First-principles data

bare ruthenium(0001) versus amorphous SiO₂, OH coverage 4.1 nm⁻², initial uptake of tricarbonyl(trimethylenemethane)ruthenium after the inhibitor aniline (100 Pa; a layer with a one-molecule gap in each cell wherever it stays), gas-phase precursor at a pressure of 10 Pa by transition-state theory on rev-vdW-DF2//r2SCAN+rVV10 (no better than guessing on published processes) (remark: this method missed its lab check on sticking probabilities; first steps on ideal surfaces, not a film's selectivity; one patch of a glass that a learned potential made; the reference surface relaxed to a lower form; the slab has a lower form; this approach missed its lab check on selectivity; uptake on Ru(0001) may be too high) → decadic logarithm of the uptake rate ratio r(Ru(0001))/r(SiO₂) at 150 °C 8.7